First-principles data

* BaSr2Sc3Sn3H3 [R32]: DFT (PBEsol) density of states within about 0.4 eV of the Fermi energy 0.468 states/eV per atom, G_H 27.02 GPa, E_VRH 68.19 GPa, VRH Poisson's ratio 0.262, v_L (polycrystal) 4.170 km/s, shear sound speed (polycrystalline) 2.369 km/s
* Ti3Fe2Zn [P4/mmm]: AM05 density of states within about 0.4 eV of the Fermi energy 0.663 states/eV per atom
* Ti4Bi2Sb5As [Amm2]: r2SCAN meta-GGA density of states within about 0.4 eV of the Fermi energy 0.392 states/eV per atom
* La6Sn3O2 [I4/mmm]: r2SCAN meta-GGA density of states within about 0.4 eV of the Fermi energy 0.491 states/eV per atom
* YMg5Pd3Zn3 [Imm2]: HSE06 hybrid DFT density of states within about 0.4 eV of the Fermi energy 0.328 states/eV per atom
* AuNiSn4 [P4/mmm]: TM density of states within about 0.4 eV of the Fermi energy 0.443 states/eV per atom
* Cd2GeSn3Se6 [C2/m]: r2SCAN meta-GGA density of states within about 0.4 eV of the Fermi energy 0.142 states/eV per atom, highest phonon frequency at q = 0 for the cell used in the calculation 148.7 cm^-1
* AlTe [C2/m]: rMS-RPBEl density of states within about 0.4 eV of the Fermi energy 0.411 states/eV per atom
* In3VNi2Se6 [P-62m]: DFT-LDA density of states within about 0.4 eV of the Fermi energy 0.701 states/eV per atom
* Ga4AlInN4SbP [Cm]: r2SCAN meta-GGA density of states within about 0.4 eV of the Fermi energy 0.192 states/eV per atom, highest phonon frequency at q = 0 for the cell used in the calculation 645.5 cm^-1
* Nb6RuIr [Pm-3]: OFR2 density of states within about 0.4 eV of the Fermi energy 0.690 states/eV per atom, mixing energy relative to Nb3Ir and Nb3Ru in the Pm-3n structure -5.870 meV/atom
* L12 CrPd3 [Pm-3m], -1.5% uniaxial strain along [001]: r2SCAN+rVV10 density of states within about 0.4 eV of the Fermi energy 1.090 states/eV per atom, highest spin moment of any atom 3.527 μB, total energy per atom referenced to zero strain 1.008 meV/atom, stress along the uniaxial loading direction (positive for tension) -1.478 GPa